DFT results

Calculations on a surface Al atom (bonded to 6 O, and to Al of the adsorbate; 3.1 Å below the adsorbate-free surface's top heavy atom) beside the adsorbed product of the step O-H* + (O)2AlEt* → (O)3Al* + C2H6 (earlier: AlEt3 monomer binds at O-H and loses Et as C2H6, then the grafted group loses Et as C2H6 to another O-H) on hydroxylated (0001) surface of α-Al$_2$O$_3$ with a bridging OH density of 15.3 nm⁻² (at a coverage of 0.73/nm²) with PBEsol ΔSCF on r2SCAN+rVV10 geometries (remark: its lab check passed, but had no case like this; the product may have lower forms) yield a ΔBE(Al 2p3/2) vs. the substrate peak of 0.10 eV.